Simulation summary

Calculations on SrLa2W2ReN9 (P3c1) with r2SCAN, Reuss's bound at 300 K yield a r2SCAN Reuss-averaged bulk modulus at 300 K of 151.1 GPa.

With r2SCAN, Reuss's bound at 300 K, we obtain for Mo3Au2N2 (P63/mmc, hexagonal) a r2SCAN Reuss-averaged bulk modulus at 300 K of 233.1 GPa.

With r2SCAN, Reuss's bound at 300 K, we obtain for ReRuAlSi2 (I4mm) a r2SCAN Reuss-averaged bulk modulus at 300 K of 224.7 GPa.

Calculations on Sr8NiFe6RhO24 (Pm-3m, cubic) with r2SCAN, Reuss's bound at 300 K yield a r2SCAN Reuss-averaged bulk modulus at 300 K of 152.1 GPa.